First-principles data

Compound, System, Method, Remark, Result
"t-ZrO2 (110) slab in vacuum (P42/nmc, 6 cation layers)", "2 adsorbed NH3 per face per 26 Å² surface unit cell, indices based on a 3.6 × 3.6 × 5.2 Å unit cell", PBEsol on r2SCAN+rVV10 geometries, not checked against measurements; the bare film is only metastable; it may have no barrier to the lower form; only metastable, "energy change from the bare film (per NH3 taken up, negative if favorable) -0.902 eV"
a free-standing (001) film of 2 cation layers cut from polar orthorhombic (Pca21) HfO2, "polar axis c, with 2 H2O taken up on each face per 26 Å² cell", HSE06 on r2SCAN+rVV10 geometries, "the same calculation in r2SCAN+rVV10 missed its lab check; includes the effect of the field from its faces' net charge; it may have no barrier to the lower form; rough, as the bare film leaves this phase; only metastable", "energy change from the bare film (per H2O taken up, negative if favorable) -0.981 eV"